Calculated properties

At the HSE06 hybrid DFT level, a (100) film of TaW4Mo4 (about 10 Å thick (on the ordered crystal's own axes), with Cr for the outermost Mo) (remark: doubtful: the result may owe much to the strain of another method's geometry) shows a net magnetic moment μ of 0.78 Bohr magnetons per atom.
At the HSE06 hybrid DFT level, a (010)-oriented monoclinic MnCaF6 surface in C2/m, no. 12 (8.6 Å film) shows a net magnetic moment μ of 0.38 Bohr magnetons per atom.